Simulation summary

Within rev-vdW-DF2 on r²SCAN+rVV10 geometries, a single CH₄ molecule on a free-standing h-BN monolayer with a pore formed by removing one six-membered ring and passivating each of the 6 edge atoms with one H (remark: r2SCAN+rVV10 missed its lab check on the few such cases measured) is found to have an adsorption energy (in its physisorption well on the way out, negative if bound) of -0.124 eV and an adsorption energy (in its physisorption well on the way in, negative if bound) of -0.121 eV.
AlMe3 adsorbed on bare α-quartz SiO2(0001), closed by siloxane bridges (undissociated, 0.70 molecules/nm²) was studied in rev-vdW-DF2//r²SCAN+rVV10 (remark: not checked against measurements), where its adsorption energy relative to ½ Al2Me6 equals -0.02 eV.